Computed values

Crystal & Space group & System & Functional & Remark & Result \\
\hline
Cs2LaYZn2Te6 & C2/m & - & optB86b-vdW & doubtful: it includes the strain energy of another functional's geometry & CsLaZnTe3–CsYZnTe3 mixing energy (Cmcm endmembers as reference) 0.573 meV atom⁻¹ \\
Ge2Sc2S5 & P-3m1, No. 164 & - & AM05 & doubtful: it includes the strain energy of another functional's geometry & heat of formation -1.14 eV per atom \\
NiSi & - & (001) film, about 11 Å thick, with Al for the outermost Si & DFT-PBE & - & vacuum work function 3.97 eV \\
antifluorite diberyllium boride & - & (111) surface, 15.8 Å thick layer & DFT-PBEsol & - & theoretical energy gap 0.00 eV \\